r²SCAN+rVV10 run on cubic KBaP (space group F-43m) finished: formation energy from the elements = -0.9 eV atom⁻¹
r²SCAN run on BaI2Cl4 (space group I4/mmm) finished: formation energy from the elements = -1.3 eV atom⁻¹
GGA-PBE run on rhombohedral La2CuPdO2 (space group R3m) finished: formation energy from the elements = -2.0 eV atom⁻¹
r²SCAN run on hexagonal LiPt2Zn (space group P-6m2) finished: formation energy from the elements = -0.5 eV atom⁻¹
r²SCAN+rVV10 run on 1T-ZrS2 (space group P-3m1) finished: formation energy from the elements = -1.8 eV atom⁻¹; vs observed: formation enthalpy -577.4 kJ/mol (hexagonal, 298 K)
r²SCAN run on orthorhombic SbOCl (space group Pnma) finished: formation energy from the elements = -1.3 eV atom⁻¹; vs observed: SbOCl (P21/c): formation enthalpy -374 kJ/mol, or -1.292 eV/atom (single crystal, 298 K)
HSE run on BaSr2Br5Cl (space group Pm) finished: formation energy from the elements = -2.4 eV atom⁻¹
r²SCAN run on monoclinic LiLaO2 (space group P2_1/c) finished: formation energy from the elements = -3.0 eV atom⁻¹
r²SCAN+rVV10 run on tetragonal SrHI (space group P4/nmm) finished: formation energy from the elements = -1.4 eV atom⁻¹
r²SCAN run on trigonal NaTi2O2N (space group P-3m1) finished: formation energy from the elements = -2.5 eV atom⁻¹
r²SCAN run on rhombohedral AgLaO2 (space group R-3m) finished: formation energy from the elements = -2.4 eV atom⁻¹
HSE run on orthorhombic Rb2AgPdCl5 (space group Cmmm) finished: formation energy from the elements = -1.3 eV atom⁻¹